* Hg3BeTeS3 in R3m, -1.6% uniaxial strain parallel to [1-100]: DFT-HSE06 computed minimum direct energy gap 1.239 eV, energy relative to the unstrained structure 1.045 meV/atom, applied uniaxial stress (σ > 0 for tension) -0.837 GPa
* SbSO in I4/mmm, +1% uniaxial strain along [110]: HISS (remark: doubtful) computed minimum direct energy gap 1.660 eV
* Al2InBN4 in P-42m, under biaxial strain of +3% in the (001) plane, other dimensions fixed: DFT-HSE06 computed minimum direct energy gap 2.877 eV
* NaK2H2F in Cm, (001) plane strained biaxially by +2.4%: GW (G0W0 from r2SCAN) computed minimum direct energy gap 6.261 eV
* ZnCu2GeS3Te in Cm, [001], [010] shear strain component = +4.5%: SCAN computed minimum direct energy gap 0.390 eV
* iodine(III) chloride (ICl3) in P-1: TASK computed minimum direct energy gap 2.570 eV
* ThCaBr6 in C2/m: rVV10 computed minimum direct energy gap 3.616 eV
* CsRbO2 in Imm2: DFT (LDA) computed minimum direct energy gap 1.915 eV
* Li3Fr2I2Br3 in C2/m: DD-PBE0 computed minimum direct energy gap 6.286 eV
* chalcopyrite cadmium silicon diphosphide: optB88-vdW computed minimum direct energy gap 1.454 eV [expt.: smallest direct gap = 2.71 eV (300 K, reflectance spectra)]
* Zn2Cd4SeTe5 in P3m1: DFT-HSE06 computed minimum direct energy gap 1.352 eV, m_h* (harmonic average over directions) 0.263 m_0
* tetragonal yttrium orthoniobate in I4_1/a: DSH computed minimum direct energy gap 6.669 eV [expt.: YNbO4 (C2/c): optical gap = 4.4 eV (luminescence excitation spectrum)]